Relaxed structures from a DFT study of Ga on As's site next to Mg on Ga's site in GaAs (F-43m)

They can include metastable forms and reference structures, such as a clean host or a free molecule. Learned potentials proposed many of the starting structures, and made any amorphous part.

A periodic cell (As127Ga128Mg, charge +3), relaxed in r2SCAN:
256
Lattice="-11.3357 11.3357 11.3357 11.3357 -11.3357 11.3357 11.3357 11.3357 -11.3357" pbc="T T T"
Ga 11.339 8.502 -8.5
Ga 8.511 11.331 -8.496
As 7.113 7.083 -7.081
As 12.753 7.086 -7.084
As 9.926 9.918 -7.08
As 7.092 12.753 -7.09
Ga 5.701 5.679 -5.676
Ga 11.338 5.67 -5.668
Ga 16.984 5.655 -5.653
Ga 8.522 8.506 -5.656
Ga 14.167 8.497 -5.664
Ga 5.694 11.358 -5.645
As 12.757 4.255 -4.253
As 7.082 15.575 -4.259
As 7.086 4.25 -4.248
As 18.415 4.246 -4.244
As 9.925 7.079 -4.242
As 15.583 7.084 -4.245
As 7.093 9.918 -4.247
As 4.255 12.758 -4.244
Ga 11.319 2.855 -2.852
Ga 5.661 2.841 -2.838
Ga 17.001 2.824 -2.822
Ga 2.823 5.679 -2.798
Ga 8.503 5.668 -2.829
Ga 14.166 5.669 -2.828
Ga 5.679 8.52 -2.82
Ga 11.341 8.5 -2.828
Ga 8.511 11.339 -2.824
Ga 2.854 11.359 -2.805
Ga 5.677 14.171 -2.822
Ga 2.832 17.006 -2.828
As 12.817 1.47 -1.468
As 1.421 1.418 -1.416
As 7.082 1.419 -1.417
As 18.424 1.413 -1.411
As 4.251 4.25 -1.413
As 9.919 4.246 -1.405
As 15.598 4.262 -1.417
As 1.418 7.083 -1.386
As 7.083 7.08 -1.416
As 12.754 7.083 -1.412
As 4.252 9.918 -1.406
As 9.921 9.915 -1.413
As 7.088 12.749 -1.411
As 1.409 12.753 -1.407
As 4.24 15.575 -1.417
As 1.418 18.419 -1.412
Ga 11.463 0.072 -0.07
Ga 5.677 0.005 -0.002
Ga 17.008 -0.001 0.003
Ga 22.667 0 0.002
Ga 2.834 2.831 0.004
Ga 8.496 2.824 -0.003
Ga 19.834 2.827 0.012
Ga 14.196 2.864 0.017
Ga -0.004 5.658 0.023
Ga 5.67 5.668 0.004
Ga 11.336 5.674 0.004
Ga 2.843 8.505 0.023
Ga 8.501 8.506 0.002
Ga 14.172 8.496 0.005
Ga 0.003 11.332 0.012
Ga 5.675 11.338 0.012
Ga 11.338 11.326 0.006
Ga 2.833 14.165 0.011
Ga 8.502 14.164 0.003
Ga 0.006 17.001 0.005
Ga 5.637 16.977 0.018
Ga 2.828 19.837 0.004
As 1.417 -1.415 1.417
As 7.115 -1.433 1.435
As 18.428 -1.415 1.417
As -1.414 1.416 1.422
As 4.255 1.407 1.42
As 9.934 1.387 1.435
As 15.596 1.422 1.416
As 1.422 4.244 1.426
As 7.094 4.246 1.42
As 12.75 4.254 1.421
As -1.417 7.083 1.427
As 4.257 7.079 1.426
As 9.916 7.085 1.417
As 1.419 9.918 1.427
As 7.086 9.915 1.422
As 12.754 9.911 1.42
As 4.25 12.749 1.423
As 9.916 12.745 1.417
As -1.414 12.751 1.423
As 1.418 15.584 1.422
As 7.079 15.576 1.417
As -1.41 18.419 1.42
As 12.775 -1.483 1.485
Mg 10.122 -1.621 1.622
Ga 17.047 -2.842 2.845
Ga 2.828 -0.002 2.837
Ga 14.16 0.038 2.826
Ga 0.001 2.83 2.841
Ga 17.008 2.84 2.842
Ga 5.647 2.855 2.821
Ga -2.832 5.665 2.842
Ga 2.831 5.67 2.839
Ga 8.503 5.673 2.837
Ga 14.171 5.67 2.841
Ga -0.001 8.502 2.839
Ga 5.671 8.5 2.841
Ga 11.335 8.498 2.836
Ga -2.834 11.335 2.832
Ga 2.836 11.333 2.842
Ga 8.505 11.326 2.839
Ga 0.005 14.166 2.838
Ga 5.661 14.165 2.842
Ga -2.814 16.994 2.833
Ga 2.831 17.002 2.841
Ga 5.659 -2.849 2.85
Ga 11.35 2.842 2.85
Ga 8.429 0.072 2.965
Ga 11.813 -3.31 3.319
As 15.607 -1.391 4.213
As 7.084 12.745 4.246
As 7.069 -4.263 4.265
As 9.983 -1.482 4.277
As 4.247 -1.419 4.251
As 1.418 1.414 4.255
As 12.764 1.432 4.265
As 7.031 1.47 4.319
As -1.415 4.249 4.255
As 4.246 4.255 4.258
As 9.92 4.254 4.251
As 15.59 4.254 4.254
As -4.248 7.083 4.255
As 1.415 7.086 4.254
As 7.087 7.083 4.255
As 12.751 7.084 4.252
As -1.42 9.921 4.253
As 4.253 9.916 4.255
As 9.919 9.911 4.255
As 1.418 12.75 4.255
As -4.252 12.753 4.258
As -1.411 15.58 4.258
As 4.247 15.583 4.254
Ga 8.463 -2.825 5.661
Ga 0.006 -0.002 5.673
Ga 5.637 -0.016 5.697
Ga 11.326 0.038 5.661
Ga -2.826 2.829 5.67
Ga 2.832 2.83 5.667
Ga 8.517 2.864 5.697
Ga 14.182 2.852 5.683
Ga -5.664 5.671 5.669
Ga 0.004 5.666 5.668
Ga 5.671 5.669 5.667
Ga 11.34 5.67 5.672
Ga -2.833 8.502 5.664
Ga 2.835 8.497 5.668
Ga 8.503 8.495 5.673
Ga 14.167 8.499 5.668
Ga -5.666 11.334 5.67
Ga 0 11.334 5.664
Ga 5.672 11.327 5.67
Ga 11.331 11.315 5.68
Ga 8.478 14.143 5.691
Ga -2.832 14.167 5.67
Ga 2.831 14.165 5.669
Ga 11.123 -5.837 5.841
Ga 14.338 -2.623 5.84
As 12.777 -7.081 7.084
As 15.582 -4.276 7.083
As 9.892 -4.211 7.11
As 1.419 -1.42 7.089
As 7.079 -1.414 7.098
As 12.713 -1.391 7.11
As -1.414 1.413 7.087
As 4.24 1.419 7.099
As 9.916 1.422 7.098
As 1.417 4.247 7.083
As 7.082 4.261 7.099
As 12.753 4.254 7.091
As -1.416 7.087 7.083
As 4.254 7.084 7.083
As 9.921 7.083 7.089
As 15.582 7.08 7.083
As -4.242 9.918 7.091
As 1.415 9.918 7.083
As 7.088 9.915 7.087
As 12.757 9.912 7.094
As -1.417 12.743 7.091
As 9.919 12.744 7.089
As -7.084 12.751 7.088
As 4.262 12.755 7.076
Ga 11.317 -8.514 8.516
Ga 8.478 -5.689 8.531
Ga 5.661 -2.84 8.509
Ga 11.343 -2.842 8.549
Ga 2.833 -0.009 8.509
Ga 8.502 -0.001 8.509
Ga 0.005 2.829 8.498
Ga 5.677 2.824 8.502
Ga 11.341 2.84 8.509
Ga -2.819 5.641 8.474
Ga 2.847 5.655 8.485
Ga 8.51 5.668 8.509
Ga -5.689 8.518 8.483
Ga 0.014 8.488 8.495
Ga 5.672 8.496 8.498
Ga 11.337 8.496 8.508
Ga -8.502 11.333 8.507
Ga -2.84 11.341 8.513
Ga 2.86 11.32 8.474
Ga 8.498 11.325 8.512
As 9.919 -7.086 9.93
As 7.084 -4.244 9.929
As 4.25 -1.421 9.925
As 9.916 -1.415 9.929
As 1.409 1.409 9.921
As 7.088 1.413 9.925
As -1.42 4.241 9.916
As 4.255 4.246 9.916
As 9.922 4.251 9.925
As -4.305 7.02 9.868
As 1.428 7.073 9.905
As 7.092 7.092 9.921
As -7.081 9.918 9.931
As -1.402 9.903 9.95
As 4.261 9.921 9.916
As 9.922 9.915 9.922
Ga 5.672 -5.668 11.347
Ga 8.505 -2.837 11.348
Ga 5.675 -0.01 11.335
Ga 2.855 2.807 11.315
Ga 8.511 2.826 11.335
Ga 5.694 5.647 11.315
Ga -0.01 5.678 11.299
Ga -2.906 8.374 11.266
Ga 2.823 8.511 11.299
Ga 8.511 8.499 11.342
As 1.377 4.229 12.729
As 4.272 7.124 12.729
As 7.088 -7.085 12.758
As 4.252 -4.253 12.758
As 7.086 -1.42 12.758
As 4.252 1.408 12.756
As 7.094 4.249 12.756
As -7.089 7.087 12.756
As -1.351 7.062 12.821
Ga 3.01 5.491 13.957
Ga 5.671 -2.839 14.174
Ga 2.843 -0.021 14.169
Ga 0.008 2.789 14.18
Ga 5.681 2.82 14.153
Ga -2.872 5.677 14.162
As -1.443 4.229 15.549
As 4.257 -1.424 15.594
As 1.418 1.388 15.59
As 4.25 4.252 15.614
Ga 2.822 2.8 16.995

A periodic cell (As127Ga128Mg, charge +3), relaxed in HSE06:
256
Lattice="-11.3671 11.3671 11.3671 11.3671 -11.3671 11.3671 11.3671 11.3671 -11.3671" pbc="T T T"
Ga 11.361 11.361 -11.344
Ga 11.366 8.523 -8.521
Ga 8.523 11.366 -8.521
As 7.11 7.11 -7.11
As 12.787 7.104 -7.105
As 9.944 9.945 -7.106
As 7.104 12.788 -7.105
Ga 5.709 5.709 -5.665
Ga 11.372 5.685 -5.685
Ga 8.529 8.529 -5.681
Ga 5.684 11.372 -5.684
As 7.112 4.264 -4.261
As 18.464 4.268 -4.257
As 4.263 7.112 -4.261
As 9.946 7.103 -4.266
As 7.102 9.946 -4.266
As 4.267 18.464 -4.257
Ga 14.217 5.671 -2.854
Ga 11.372 8.525 -2.86
Ga 8.524 11.372 -2.86
Ga 5.67 14.218 -2.854
Ga 11.372 2.841 -2.84
Ga 5.709 2.86 -2.816
Ga 2.86 5.709 -2.816
Ga 8.533 5.689 -2.837
Ga 5.688 8.534 -2.837
Ga 2.84 11.372 -2.84
As 1.421 1.421 -1.391
As 7.11 1.415 -1.415
As 12.787 1.42 -1.421
As 18.464 1.426 -1.412
As 4.263 4.264 -1.413
As 9.946 4.259 -1.422
As 15.629 4.259 -1.421
As 1.415 7.11 -1.415
As 7.102 7.103 -1.422
As 12.776 7.089 -1.436
As 4.259 9.946 -1.422
As 9.933 9.934 -1.436
As 1.42 12.788 -1.421
As 7.088 12.776 -1.436
As 4.259 15.63 -1.421
As 1.426 18.465 -1.412
Ga 5.684 0.004 0.009
Ga 11.366 0.004 -0.002
Ga 17.046 -0.005 0.007
Ga 2.849 2.85 0.021
Ga 8.529 2.844 0.004
Ga 14.212 2.833 -0.003
Ga 19.894 2.838 0.008
Ga 0.004 5.684 0.009
Ga 5.688 5.689 0.009
Ga 11.372 5.665 -0.001
Ga 2.843 8.529 0.004
Ga 8.52 8.52 -0.005
Ga 0.004 11.366 -0.002
Ga 5.665 11.372 -0.001
Ga 2.833 14.212 -0.003
Ga -0.005 17.046 0.007
Ga 2.837 19.894 0.008
As 1.421 -1.423 1.429
As 7.104 -1.418 1.423
As 12.788 -1.413 1.419
As 18.471 -1.419 1.424
As -1.423 1.421 1.429
As 4.264 1.421 1.427
As 9.944 1.419 1.42
As 15.629 1.421 1.422
As 1.42 4.265 1.427
As 7.102 4.259 1.421
As 12.788 4.251 1.419
As -1.419 7.104 1.423
As 4.259 7.103 1.421
As 9.933 7.089 1.409
As 15.642 7.086 1.428
As 1.419 9.945 1.42
As 7.089 9.934 1.409
As 12.796 9.905 1.38
As -1.414 12.788 1.419
As 4.251 12.788 1.419
As 9.905 12.796 1.38
As 1.42 15.63 1.422
As 7.085 15.643 1.428
As -1.42 18.471 1.424
Ga 5.679 -2.835 2.837
Ga 11.361 -2.819 2.836
Ga 17.051 -2.833 2.846
Ga 2.841 0.001 2.845
Ga 8.523 0.004 2.841
Ga 14.209 0.003 2.843
Ga 0 2.842 2.845
Ga 5.684 2.841 2.847
Ga 11.366 2.833 2.841
Ga 17.052 2.836 2.84
Ga -2.835 5.679 2.837
Ga 2.84 5.685 2.847
Ga 8.524 5.665 2.847
Ga 14.214 5.656 2.835
Ga 11.368 8.444 2.844
Ga 0.004 8.523 2.841
Ga 5.665 8.525 2.847
Ga -2.819 11.361 2.836
Ga 2.832 11.366 2.841
Ga 8.444 11.369 2.844
Ga 0.002 14.209 2.843
Ga 5.655 14.214 2.835
Ga -2.834 17.051 2.846
Ga 2.836 17.053 2.84
As 7.097 -4.254 4.268
As 12.788 -4.233 4.263
As 4.262 -1.42 4.263
As 9.944 -1.413 4.263
As 15.631 -1.415 4.263
As 1.42 1.421 4.262
As 7.104 1.42 4.263
As 12.787 1.42 4.263
As -1.421 4.263 4.263
As 4.259 4.26 4.261
As 9.944 4.251 4.263
As 15.633 4.255 4.264
As -4.254 7.097 4.268
As 1.42 7.104 4.263
As 7.088 7.089 4.251
As 12.795 7.075 4.271
As -1.414 9.944 4.263
As 4.251 9.944 4.263
As 9.905 9.906 4.271
As -4.234 12.788 4.263
As 1.419 12.788 4.262
As 7.075 12.796 4.271
As -1.415 15.632 4.263
As 4.255 15.633 4.264
Ga 11.372 -5.634 5.678
Ga 2.844 -2.845 5.675
Ga 8.527 -2.834 5.68
Ga 14.216 -2.821 5.692
Ga -0.001 -0.001 5.675
Ga 5.685 -0.002 5.678
Ga 11.367 0.003 5.684
Ga -2.846 2.845 5.675
Ga 2.839 2.84 5.68
Ga 8.521 2.833 5.687
Ga 14.206 2.838 5.682
Ga -0.002 5.686 5.678
Ga 5.67 5.671 5.693
Ga 11.36 5.656 5.689
Ga 17.05 5.678 5.679
Ga -2.834 8.527 5.679
Ga 2.833 8.522 5.687
Ga 14.209 8.488 5.685
Ga -5.635 11.372 5.678
Ga 0.002 11.368 5.684
Ga 5.655 11.36 5.689
Ga -2.821 14.217 5.692
Ga 2.837 14.207 5.682
Ga 8.487 14.21 5.685
Ga 5.678 17.051 5.679
Ga 8.447 8.448 5.761
Ga 11.238 11.239 5.899
As 12.749 -7.084 7.125
As 4.262 -4.263 7.101
As 9.942 -4.254 7.11
As 1.421 -1.423 7.093
As 7.107 -1.418 7.101
As 12.787 -1.415 7.107
As -1.423 1.421 7.093
As 4.266 1.422 7.097
As 9.947 1.421 7.105
As 15.626 1.419 7.102
As -4.264 4.262 7.101
As 1.421 4.266 7.097
As 7.103 4.259 7.104
As 12.788 4.255 7.108
As -1.418 7.107 7.101
As 4.259 7.104 7.104
As 9.953 7.086 7.118
As -4.254 9.943 7.11
As 1.42 9.947 7.105
As 7.085 9.953 7.118
As -7.084 12.749 7.125
As -1.415 12.788 7.107
As 4.255 12.789 7.108
As 1.419 15.627 7.102
Ga 8.528 -5.685 8.525
Ga 5.698 -2.853 8.509
Ga 11.371 -2.833 8.526
Ga 2.847 -0.007 8.498
Ga 8.532 -0.005 8.521
Ga -0.007 2.847 8.498
Ga 5.683 2.837 8.52
Ga 11.365 2.836 8.528
Ga -2.853 5.699 8.509
Ga 2.836 5.684 8.52
Ga 8.514 5.667 8.541
Ga 14.203 5.678 8.526
Ga -5.685 8.529 8.525
Ga -0.005 8.532 8.521
Ga 5.666 8.514 8.541
Ga -2.834 11.371 8.526
Ga 2.836 11.365 8.528
Ga 5.678 14.204 8.526
Ga 11.372 -8.531 8.575
Ga 11.347 8.503 8.56
Ga 8.503 11.348 8.56
Ga -8.531 11.372 8.575
As 7.108 -4.265 9.944
As 4.275 -1.414 9.928
As 9.948 -1.419 9.946
As 1.428 1.429 9.917
As 7.113 1.426 9.94
As -1.414 4.276 9.928
As 4.267 4.268 9.939
As 9.949 4.259 9.949
As -4.265 7.109 9.944
As 1.426 7.113 9.939
As -1.42 9.949 9.946
As 4.259 9.949 9.949
As 9.942 -7.099 9.955
As 7.102 7.102 9.951
As -7.099 9.943 9.955
As 9.944 9.944 9.96
Ga 2.918 -2.919 11.29
Ga 0.001 0.002 11.286
Ga 5.717 -0.019 11.345
Ga 2.842 2.843 11.33
Ga -2.92 2.919 11.29
Ga -0.02 5.718 11.345
Ga 5.698 -5.7 11.356
Ga 8.537 -2.85 11.359
Ga 8.533 2.837 11.369
Ga -5.701 5.699 11.356
Ga 5.682 5.683 11.371
Ga -2.85 8.538 11.359
Ga 2.837 8.533 11.369
Ga 8.517 8.517 11.38
As 7.107 -7.108 12.791
As 7.118 -1.423 12.786
As 4.294 1.457 12.76
As 1.457 4.295 12.76
As 7.113 4.268 12.785
As -7.109 7.107 12.791
As -1.423 7.118 12.786
As 4.268 7.113 12.785
Ga 3.055 -0.128 14.081
Ga -0.129 3.057 14.08
Ga 5.717 -2.864 14.19
Ga 5.732 2.836 14.214
Ga -2.864 5.718 14.19
Ga 2.836 5.733 14.214
Mg 0.318 0.319 14.528
As 4.283 4.283 15.591
As 4.294 -1.449 15.666
As -1.45 4.294 15.666
Ga 3.07 3.071 17.28
As 1.457 -1.449 18.504
As -1.45 1.457 18.504

A periodic cell (As127Ga128Mg, net moment 1 μB), relaxed in HSE06:
256
Lattice="-11.3671 11.3671 11.3671 11.3671 -11.3671 11.3671 11.3671 11.3671 -11.3671" pbc="T T T"
Mg 11.255 11.251 -11.252
Ga 11.409 8.532 -8.533
Ga 8.536 11.408 -8.53
As 7.11 7.108 -7.109
As 12.793 7.094 -7.095
As 9.96 9.956 -7.127
As 7.097 12.792 -7.094
Ga 5.688 5.686 -5.687
Ga 11.367 5.679 -5.68
Ga 8.537 8.535 -5.7
Ga 5.681 11.367 -5.68
Ga 8.52 14.211 -5.674
Ga 5.685 17.044 -5.685
As 7.093 4.258 -4.259
As 12.787 4.259 -4.26
As 4.264 7.101 -4.262
As 9.943 7.105 -4.269
As 7.109 9.945 -4.27
As 12.787 9.945 -4.265
As 4.261 12.787 -4.261
As 7.102 15.629 -4.255
Ga 5.668 2.833 -2.834
Ga 11.365 2.839 -2.84
Ga 17.051 2.838 -2.839
Ga 2.854 5.684 -2.823
Ga 8.521 5.683 -2.847
Ga 14.208 5.68 -2.841
Ga 5.688 8.526 -2.846
Ga 11.366 8.523 -2.846
Ga 2.841 11.368 -2.842
Ga 8.526 11.366 -2.845
Ga 5.681 14.207 -2.839
Ga 2.841 17.049 -2.843
Ga 1.726 1.665 -1.666
As 7.1 1.42 -1.421
As 12.787 1.418 -1.419
As 18.475 1.421 -1.422
As 4.263 4.262 -1.393
As 9.942 4.262 -1.425
As 15.629 4.261 -1.422
As 1.423 7.108 -1.418
As 7.109 7.11 -1.424
As 12.786 7.103 -1.424
As 4.265 9.946 -1.425
As 9.948 9.947 -1.425
As 1.421 12.789 -1.421
As 7.106 12.786 -1.423
As 4.263 15.627 -1.42
Ga 5.662 0.008 -0.009
Ga 11.366 -0.003 0.002
Ga 17.058 -0.002 0.001
Ga 8.522 2.841 -0.003
Ga 14.211 2.834 -0.004
Ga 19.852 2.87 0.023
Ga 0.005 5.701 0.015
Ga 5.695 5.696 0.007
Ga 11.366 5.68 -0.005
Ga 17.032 5.697 0
Ga 2.846 8.53 0.002
Ga 8.53 8.528 -0.003
Ga 14.202 8.529 -0.004
Ga 0.002 11.369 0
Ga 5.684 11.368 -0.004
Ga 2.84 14.211 0
Ga 0.003 17.055 -0.002
Ga 2.803 2.907 0.117
As 7.091 -1.417 1.416
As 12.79 -1.423 1.422
As 18.5 -1.411 1.409
As 4.27 1.431 1.446
As 9.942 1.416 1.416
As 15.633 1.418 1.42
As 7.107 4.263 1.422
As 12.785 4.25 1.408
As 18.44 4.291 1.43
As -1.427 7.113 1.428
As 4.266 7.112 1.425
As 9.946 7.102 1.415
As 15.619 7.112 1.419
As 1.419 9.947 1.419
As 7.105 9.947 1.416
As -1.419 12.791 1.419
As 4.26 12.787 1.417
As 1.42 15.631 1.422
As 4.29 18.44 1.426
As -1.407 18.493 1.41
As 1.538 -1.457 1.456
As -1.449 1.535 1.459
As 1.406 4.332 1.501
Ga 5.685 -2.845 2.844
Ga 11.365 -2.842 2.841
Ga 17.07 -2.832 2.831
Ga 8.519 -0.001 2.837
Ga 14.213 -0.002 2.842
Ga 11.367 2.831 2.832
Ga 17.046 2.841 2.846
Ga -2.846 5.689 2.849
Ga 8.527 5.682 2.839
Ga 14.208 5.666 2.823
Ga 0 8.532 2.847
Ga 5.686 8.531 2.841
Ga 11.367 8.52 2.834
Ga -2.837 11.369 2.838
Ga 2.835 11.37 2.837
Ga 8.525 11.365 2.835
Ga -0.001 14.212 2.843
Ga 5.68 14.208 2.836
Ga 2.845 17.045 2.845
Ga -2.83 17.066 2.831
Ga 2.879 -0.008 2.876
Ga 5.694 2.847 2.856
Ga -0.018 2.884 2.89
Ga 2.851 5.728 2.886
As 9.944 4.246 4.249
As 12.783 7.075 4.234
As 7.11 -4.266 4.265
As 12.794 -4.264 4.263
As 4.29 -1.427 4.293
As 9.945 -1.42 4.26
As 15.638 -1.423 4.258
As 1.423 1.424 4.262
As 7.111 1.418 4.271
As 12.789 1.418 4.26
As -1.432 4.295 4.302
As 4.265 4.268 4.271
As 15.625 4.26 4.262
As -4.266 7.109 4.266
As 1.416 7.132 4.291
As 7.101 7.1 4.257
As 4.252 9.947 4.254
As 9.94 9.939 4.253
As -1.421 9.951 4.264
As -4.258 12.79 4.256
As 1.419 12.79 4.263
As 7.096 12.781 4.252
As -1.424 15.635 4.261
As 4.264 15.624 4.265
Ga 14.218 8.48 5.638
Ga 5.682 -5.684 5.683
Ga 11.36 -5.678 5.677
Ga 2.845 -2.846 5.688
Ga 8.528 -2.84 5.681
Ga 14.215 -2.841 5.683
Ga 0.003 0.001 5.678
Ga 5.7 -0.001 5.701
Ga 11.368 0 5.681
Ga 2.84 2.841 5.684
Ga 8.53 2.838 5.686
Ga 14.208 2.839 5.683
Ga 0 5.703 5.707
Ga 5.685 5.684 5.689
Ga 11.367 5.659 5.663
Ga -2.84 8.527 5.684
Ga 2.841 8.543 5.7
Ga 8.521 8.517 5.677
Ga -5.672 11.359 5.67
Ga -0.001 11.371 5.686
Ga 5.665 11.366 5.669
Ga 11.373 11.352 5.666
Ga -2.846 14.213 5.683
Ga 2.841 14.207 5.686
Ga 8.508 14.214 5.662
As 12.774 9.865 7.034
As 7.105 -7.106 7.105
As 12.802 -7.112 7.112
As 4.264 -4.266 7.109
As 9.951 -4.26 7.107
As 7.117 -1.423 7.116
As 12.791 -1.42 7.101
As -1.419 1.419 7.103
As 4.263 1.419 7.106
As 9.951 1.419 7.107
As 1.421 4.264 7.107
As 7.102 4.254 7.104
As 12.789 4.259 7.102
As -1.423 7.117 7.12
As 4.258 7.104 7.106
As 9.935 7.064 7.071
As 15.632 7.095 7.099
As -4.26 9.944 7.103
As 7.073 9.936 7.075
As 1.418 9.958 7.116
As -7.104 12.759 7.104
As -1.425 12.791 7.104
As 4.262 12.788 7.105
As 9.916 12.761 7.075
Ga 11.237 -8.464 8.464
Ga 8.508 -5.662 8.519
Ga 5.679 -2.836 8.525
Ga 11.373 -2.838 8.526
Ga 2.84 -0.001 8.522
Ga 8.533 0.002 8.532
Ga 0.001 2.84 8.523
Ga 5.681 2.838 8.526
Ga 11.368 2.843 8.526
Ga -2.837 5.68 8.528
Ga 2.84 5.683 8.527
Ga 8.52 5.673 8.522
Ga -5.673 8.51 8.519
Ga 0 8.534 8.535
Ga 5.679 8.52 8.525
Ga 11.349 8.476 8.482
Ga 8.485 11.343 8.497
Ga -2.845 11.369 8.525
Ga 2.844 11.37 8.532
As 9.918 9.906 9.832
As 4.26 -1.418 9.947
As 9.951 -1.421 9.948
As 1.421 1.42 9.945
As 7.106 1.422 9.947
As -1.416 4.259 9.947
As 4.261 4.26 9.946
As 9.948 4.263 9.947
As -4.256 7.095 9.949
As 1.422 7.106 9.948
As 7.097 7.093 9.941
As 12.79 7.104 9.942
As -7.096 9.92 9.935
As 4.266 9.946 9.948
As 9.915 -7.075 9.972
As 7.095 -4.252 9.952
As -1.425 9.95 9.95
Ga 8.536 8.529 11.325
Ga 8.525 -2.836 11.368
Ga 0.002 -0.001 11.364
Ga 5.683 0.003 11.365
Ga -2.834 2.834 11.364
Ga 2.841 2.841 11.365
Ga 8.526 2.844 11.367
Ga -5.667 5.665 11.368
Ga 0.001 5.685 11.366
Ga 5.681 5.679 11.366
Ga -8.488 8.49 11.375
Ga -2.848 8.529 11.367
Ga 2.846 8.524 11.368
As 1.419 -1.42 12.786
As 7.105 -1.417 12.786
As -1.416 1.418 12.787
As 4.265 1.424 12.787
As -4.25 4.25 12.789
As 1.424 4.265 12.786
As 7.109 4.269 12.788
As -1.422 7.106 12.786
As 4.27 7.108 12.789
Ga 5.686 -2.842 14.202
Ga 2.846 -0.003 14.203
Ga 0.006 2.84 14.204
Ga 5.688 2.845 14.207
Ga -2.84 5.685 14.206
Ga 2.848 5.684 14.207
As 4.266 -1.426 15.621
As 1.423 1.417 15.625
As -1.416 4.259 15.627
As 4.264 4.261 15.632
Ga 2.854 2.821 17.049
Ga 2.803 -0.118 19.826
